Calculated properties

r²SCAN run on Ta3NbC4 (space group Cmmm) finished: modulus of rigidity = 228 GPa, elastic modulus (E) = 557 GPa, Poisson ratio = 0.22, volumetric mass density = 12.7 g/cm^3, inverse volume compressibility = 333 GPa, universal elastic anisotropy (AU) = 0.25
r²SCAN run on cubic Ir3 U1 (space group No. 221) finished: modulus of rigidity = 134 GPa, elastic modulus (E) = 347 GPa, Poisson ratio = 0.29, volumetric mass density = 20.7 g/cm^3, inverse volume compressibility = 274 GPa, universal elastic anisotropy (AU) = 0.02